Relaxed structures from a DFT study of the reaction O-Zr(C5H5)(NMe2)2* + OH → O-Zr(C5H5)(NMe2)(NMeCH2)* + H2O (hydrogen abstraction by a radical; following O-H* + ZrCp(NMe2)3 → O-Zr(C5H5)(NMe2)2* + HNMe2; the grafted Zr is bonded to one O of the surface) on α-cristobalite SiO2(101) with 4.9 single silanols per nm²

They can include metastable forms, forms that only their symmetry keeps from distorting, and reference structures, such as a clean host or a free molecule. Many lattices were held, and may come from another functional. Learned potentials proposed many of the starting structures, and made any amorphous part.

A slab (9 C, 33 H, 2 N, 65 O, 32 Si and 1 Zr atoms, net moment 1 μB), relaxed in r2SCAN+rVV10 with the first 40 atoms held:
142
Lattice="12.8567 0 0 -2.0524 12.6918 0 0 0 27.5" pbc="T T F"
H 7.08 2.814 6
H 3.353 5.987 6
H -0.375 9.16 6
H 8.755 12.333 6
H 1.73 0.184 6.474
H 10.859 3.357 6.474
H 7.132 6.53 6.474
H 3.405 9.703 6.474
O 5.86 1.102 7.332
O 2.133 4.275 7.332
O 11.262 7.448 7.332
O 7.535 10.621 7.332
Si 6.589 2.542 7.355
Si 2.862 5.715 7.355
Si -0.866 8.888 7.355
Si 8.264 12.061 7.355
Si 2.254 0.294 7.843
O 9.266 0.518 7.774
Si 11.383 3.467 7.843
O 5.539 3.691 7.774
Si 7.656 6.64 7.843
O 1.812 6.864 7.774
Si 3.929 9.813 7.843
O 10.942 10.037 7.774
O 0 2.816 7.898
O 9.129 5.989 7.898
O 5.402 9.162 7.898
O 1.675 12.335 7.898
Si 5.232 0.017 8.345
O 2.383 1.84 8.29
Si 1.505 3.19 8.345
O 11.512 5.013 8.29
Si 10.634 6.363 8.345
O 7.785 8.186 8.29
Si 6.907 9.536 8.345
O 4.058 11.358 8.29
O 7.806 2.577 8.414
O 4.078 5.75 8.414
O 0.351 8.923 8.414
O 9.48 12.096 8.414
Si 10.778 11.239 8.849
Si 9.115 1.721 8.86
O 10.408 2.686 8.864
Si 5.374 4.89 8.867
O 6.681 5.845 8.865
Si 1.65 8.068 8.851
O 2.956 9.02 8.867
O -0.773 12.188 8.869
O 1.484 3.897 9.777
O 10.677 7.013 9.819
O 6.953 10.168 9.824
O 5.212 0.597 9.856
O 10.544 10.655 10.338
O 9.007 1.168 10.381
O 5.173 4.349 10.38
O 1.44 7.528 10.361
Si 0.88 3.65 11.241
O 9.162 5.359 11.193
Si 9.964 6.763 11.233
O 5.427 8.543 11.227
Si 6.243 9.944 11.247
Si 4.589 0.472 11.348
O 0.188 2.184 11.292
O 8.944 7.978 11.536
O 5.26 11.185 11.538
O 1.711 11.767 11.477
O 3.637 1.736 11.627
O -0.227 4.793 11.567
Si 9.462 1.413 11.924
Si 5.616 4.557 11.931
Si 1.894 7.731 11.9
Si 11.034 10.86 11.864
O 3.365 7.122 12.144
O -0.367 10.2 12.08
O 7.104 3.966 12.162
O 10.949 0.888 12.272
O 9.493 2.986 12.297
O 2.099 3.837 12.257
O 5.749 6.138 12.292
O -1.675 12.41 12.257
O 5.816 0.461 12.417
Si 8.646 4.352 12.363
O 11.097 6.774 12.396
Si 4.907 7.509 12.37
O 1.998 9.28 12.354
O 7.383 9.926 12.401
Si 12.534 1.165 12.456
Si 1.137 10.65 12.497
Si -0.426 5.907 12.718
Si 8.715 9.068 12.709
Si 5.09 12.28 12.726
O 8.407 0.593 12.836
Si 3.272 2.831 12.805
O 0.836 6.915 12.822
O 9.974 10.08 12.827
O 4.603 3.79 12.923
O 8.886 5.11 13.801
O 5.096 8.24 13.827
O 0.103 1.774 13.902
H 1.117 1.945 13.991
O 1.195 11.179 14.023
O 2.688 2.151 14.099
H 9.794 5.046 14.134
H 8.608 7.32 14.102
O 8.455 8.278 14.118
H 11.464 8.567 14.081
H 4.85 10.521 14.064
O 4.949 11.48 14.139
O -0.753 5.197 14.154
H 5.999 8.235 14.175
H -0.327 4.347 14.327
H 0.263 8.503 14.708
H 5.517 0.294 15.028
C -0.781 8.627 14.99
H 3.324 1.338 15.208
H 0.644 0.559 15.514
H 5.486 2.01 15.485
H -1.094 7.794 15.635
H 9.789 9.492 15.648
N -1.007 9.898 15.618
C 5.229 0.993 15.809
H 2.364 8.691 15.866
Zr 0.68 11.512 15.897
N 3.787 0.888 16.066
O -0.89 12.648 16.07
C 10.558 10.003 16.238
H 3.831 10.868 16.375
H 10.309 11.05 16.405
C 2.139 9.447 16.607
H 5.802 0.76 16.711
H 3.658 2.82 16.913
C 2.918 10.584 16.881
C 3.396 1.785 17.164
H 10.596 9.497 17.217
H 2.319 1.723 17.32
H 0.237 8.724 17.524
C 1.002 9.483 17.456
C 2.271 11.323 17.905
H 3.911 1.514 18.09
C 1.088 10.646 18.264
H 2.632 12.24 18.346
H 0.378 10.952 19.021

A slab (9 C, 33 H, 2 N, 65 O, 32 Si and 1 Zr atoms, net moment 1 μB), relaxed in r2SCAN+rVV10 with the first 40 atoms held:
142
Lattice="12.8567 0 0 -2.0524 12.6918 0 0 0 27.5" pbc="T T F"
H 7.08 2.814 6
H 3.353 5.987 6
H -0.375 9.16 6
H 8.755 12.333 6
H 1.73 0.184 6.474
H 10.859 3.357 6.474
H 7.132 6.53 6.474
H 3.405 9.703 6.474
O 5.86 1.102 7.332
O 2.133 4.275 7.332
O 11.262 7.448 7.332
O 7.535 10.621 7.332
Si 6.589 2.542 7.355
Si 2.862 5.715 7.355
Si -0.866 8.888 7.355
Si 8.264 12.061 7.355
Si 2.254 0.294 7.843
O 9.266 0.518 7.774
Si 11.383 3.467 7.843
O 5.539 3.691 7.774
Si 7.656 6.64 7.843
O 1.812 6.864 7.774
Si 3.929 9.813 7.843
O 10.942 10.037 7.774
O 0 2.816 7.898
O 9.129 5.989 7.898
O 5.402 9.162 7.898
O 1.675 12.335 7.898
Si 5.232 0.017 8.345
O 2.383 1.84 8.29
Si 1.505 3.19 8.345
O 11.512 5.013 8.29
Si 10.634 6.363 8.345
O 7.785 8.186 8.29
Si 6.907 9.536 8.345
O 4.058 11.358 8.29
O 7.806 2.577 8.414
O 4.078 5.75 8.414
O 0.351 8.923 8.414
O 9.48 12.096 8.414
Si 10.776 11.238 8.848
Si 9.109 1.721 8.851
O 10.408 2.68 8.866
Si 5.376 4.89 8.862
O 6.681 5.845 8.867
Si 1.65 8.067 8.857
O 2.956 9.018 8.866
O -0.774 12.189 8.868
O 1.529 3.874 9.798
O 10.66 7.002 9.826
O 6.961 10.171 9.821
O 5.228 0.618 9.851
O 10.529 10.659 10.334
O 8.944 1.15 10.353
O 5.181 4.326 10.37
O 1.454 7.514 10.366
O 0.125 2.157 11.186
Si 0.871 3.598 11.235
O 9.174 5.349 11.231
O 5.474 8.499 11.204
Si 6.262 9.918 11.243
Si 4.6 0.387 11.327
Si 9.979 6.755 11.261
O 1.737 11.679 11.338
O 5.25 11.136 11.541
O -0.184 4.773 11.584
O 8.969 7.969 11.598
O 3.608 1.611 11.686
Si 9.419 1.375 11.886
Si 5.639 4.523 11.916
Si 1.907 7.717 11.909
Si 11.044 10.856 11.853
O -0.36 10.195 12.028
O 10.901 0.794 12.155
O 7.12 3.929 12.162
O 3.39 7.123 12.154
O -1.665 12.422 12.233
Si 12.462 1.141 12.345
O 9.508 2.942 12.266
O 2.045 3.651 12.334
O 5.753 6.094 12.293
O 5.792 0.381 12.429
Si 8.666 4.314 12.378
O 11.131 6.758 12.4
Si 4.942 7.486 12.36
O 2.002 9.264 12.351
O 7.4 9.934 12.394
Si 1.145 10.643 12.445
Si -0.401 5.89 12.738
Si 8.731 9.088 12.744
Si 5.085 12.226 12.733
O 8.376 0.572 12.82
Si 3.314 2.751 12.804
O 0.867 6.889 12.841
O 9.988 10.103 12.832
O 4.607 3.736 12.886
O -0.108 1.852 13.788
O 8.909 5.01 13.838
O 5.183 8.225 13.802
O 1.223 11.293 13.902
H 0.84 1.945 14.016
H 6.093 8.194 14.136
H 4.989 10.469 14.093
O 4.981 11.435 14.149
O 2.792 2.137 14.197
H 9.824 4.974 14.153
O -0.735 5.153 14.157
O 8.393 8.361 14.166
H -0.404 4.251 14.261
H 8.743 7.47 14.295
H 3.01 9.145 14.662
H 10.415 11.67 14.687
H 3.178 1.425 14.83
H -0.974 12.563 15.039
H 5.476 0.076 15.14
H 5.301 1.806 15.467
C -1.7 11.852 15.47
C 2.639 9.34 15.657
H 0.838 8.039 15.76
C 5.115 0.798 15.872
N -1.035 10.616 15.865
Zr 0.985 11.237 15.902
N 3.691 0.596 16.143
C 1.494 8.754 16.24
H 10.668 12.355 16.315
H 4.071 10.86 16.427
C 11.045 9.731 16.537
H 9.964 9.834 16.504
C 3.198 10.245 16.59
H 5.725 0.696 16.784
H 3.499 2.585 16.818
H -1.39 8.763 16.78
C 3.242 1.565 17.135
H 2.16 1.518 17.266
C 1.34 9.3 17.535
C 2.394 10.22 17.753
O -0.189 11.882 17.977
H 3.719 1.403 18.117
H -0.851 11.167 18.063
H 0.546 9.062 18.23
H 2.563 10.807 18.647
H 0.234 12.002 18.831

A slab (9 C, 31 H, 2 N, 64 O, 32 Si and 1 Zr atoms, net moment 1 μB), relaxed in r2SCAN+rVV10 with the first 40 atoms held:
139
Lattice="12.8567 0 0 -2.0524 12.6918 0 0 0 27.5" pbc="T T F"
H 7.08 2.814 6
H 3.353 5.987 6
H -0.375 9.16 6
H 8.755 12.333 6
H 1.73 0.184 6.474
H 10.859 3.357 6.474
H 7.132 6.53 6.474
H 3.405 9.703 6.474
O 5.86 1.102 7.332
O 2.133 4.275 7.332
O 11.262 7.448 7.332
O 7.535 10.621 7.332
Si 6.589 2.542 7.355
Si 2.862 5.715 7.355
Si -0.866 8.888 7.355
Si 8.264 12.061 7.355
Si 2.254 0.294 7.843
O 9.266 0.518 7.774
Si 11.383 3.467 7.843
O 5.539 3.691 7.774
Si 7.656 6.64 7.843
O 1.812 6.864 7.774
Si 3.929 9.813 7.843
O 10.942 10.037 7.774
O 0 2.816 7.898
O 9.129 5.989 7.898
O 5.402 9.162 7.898
O 1.675 12.335 7.898
Si 5.232 0.017 8.345
O 2.383 1.84 8.29
Si 1.505 3.19 8.345
O 11.512 5.013 8.29
Si 10.634 6.363 8.345
O 7.785 8.186 8.29
Si 6.907 9.536 8.345
O 4.058 11.358 8.29
O 7.806 2.577 8.414
O 4.078 5.75 8.414
O 0.351 8.923 8.414
O 9.48 12.096 8.414
Si 9.109 1.721 8.852
O 10.409 2.678 8.866
Si 5.376 4.891 8.861
O 6.681 5.846 8.866
Si 1.65 8.065 8.854
O 2.955 9.018 8.867
Si 10.777 11.239 8.85
O -0.773 12.189 8.868
O 5.223 0.628 9.846
O 1.537 3.869 9.8
O 10.662 7.004 9.825
O 6.955 10.172 9.821
O 10.535 10.671 10.342
O 8.939 1.148 10.353
O 5.184 4.332 10.37
O 1.446 7.489 10.352
O 0.14 2.14 11.18
Si 0.877 3.585 11.236
O 9.183 5.349 11.23
O 5.479 8.503 11.219
Si 4.601 0.393 11.323
Si 9.988 6.756 11.264
Si 6.269 9.92 11.251
O 1.756 11.674 11.332
O -0.186 4.754 11.58
O 8.983 7.971 11.604
O 5.254 11.137 11.554
O 3.602 1.607 11.698
Si 9.423 1.371 11.883
Si 5.651 4.53 11.912
Si 1.915 7.683 11.89
Si 11.055 10.856 11.863
O -0.345 10.196 12.027
O 10.906 0.787 12.138
O 3.397 7.084 12.118
O 7.129 3.927 12.153
Si 12.464 1.136 12.343
O 9.516 2.939 12.261
O 2.044 3.642 12.342
O 5.771 6.099 12.299
O 2.022 9.234 12.31
O -1.655 12.419 12.261
O 5.799 0.405 12.417
Si 8.676 4.311 12.375
O 11.145 6.752 12.397
Si 4.938 7.478 12.36
O 7.415 9.94 12.393
Si 1.174 10.613 12.419
Si -0.396 5.871 12.736
Si 5.082 12.239 12.732
O 8.383 0.572 12.825
Si 3.326 2.76 12.81
O 0.88 6.862 12.833
Si 8.742 9.089 12.754
O 10.006 10.098 12.845
O 4.618 3.744 12.879
O -0.126 1.868 13.78
O 8.912 5.001 13.837
O 5.127 8.214 13.812
O 1.289 11.219 13.892
H 0.814 1.954 14.031
O -0.736 5.13 14.15
H 4.878 10.502 14.098
O 2.83 2.161 14.219
H -0.425 4.22 14.243
H 9.826 4.969 14.158
H 6.028 8.201 14.167
O 8.398 8.366 14.174
O 4.941 11.466 14.155
H 8.747 7.477 14.313
H 3.281 1.525 14.883
H -0.662 12.634 14.901
H 10.732 11.654 14.952
H 3.048 8.869 15.22
H 5.758 0.517 15.35
C -1.381 12.156 15.581
H 5.326 2.182 15.776
Zr 1.29 11.379 15.888
H 0.18 0.262 16.148
C 5.244 1.131 16.094
C 2.754 9.379 16.13
N 3.843 0.731 16.215
H 4.352 10.921 16.371
N -0.706 11.204 16.467
H 0.857 8.353 16.699
C 3.45 10.454 16.741
C 1.607 9.103 16.912
H 5.781 1.032 17.05
H 3.198 2.586 17.01
C -1.535 10.48 17.243
H 10.247 10.599 17.152
C 3.178 1.513 17.252
H 2.131 1.212 17.352
H -1.126 9.738 17.912
C 2.74 10.832 17.905
C 1.602 10.005 18.009
H 3.664 1.386 18.231
H 3.01 11.633 18.58
H 0.852 10.065 18.784
